DFT results

Calculations on an O atom (bonded to 2 In and 2 Zn; 3.17 Å from the defect) at an O vacancy holding one H (charge -1; as H on metal; the missing O was bonded to 2 Ga and 1 Zn; nearest metals Ga at 1.4 Å, Ga at 1.4 Å, Zn at 1.9 Å, Ga at 3.8 Å and In at 3.8 Å) in low-density amorphous structure of InGaZnO4 at 5.24 grams per cubic centimetre with HSE06 on r2SCAN geometries (remark: such values missed their lab check; a learned potential made the glass; metals trap two of the electrons, and in HSE06 such forms are almost never as stable as charge +1) yield a ¹⁷O quadrupole coupling constant (C_Q) of 2.50 MHz.